Computed values

| crystal | system | functional | In–Cl distance (bond broken in the reaction) [Å] | Mayer bond order for the indium–chlorine bond that undergoes cleavage in the reaction | length of the Si-Si bond cleaved in the reaction [Å] | MBO(Si–Si), bond broken by the reaction | d(In–Si) for the bond formed by the reaction [Å] | Mayer bond index of the In-Si bond that the reaction creates |
|---|---|---|---|---|---|---|---|---|
| prereaction adduct in the vapor-phase silylation InCl₃ + Si₂Cl₆ → In(SiCl₃)Cl₂ + SiCl₄ | singlet spin state | ωB97X-D3(BJ) | 2.31 | 0.95 | 2.34 | 0.89 | 3.83 | 0.00 |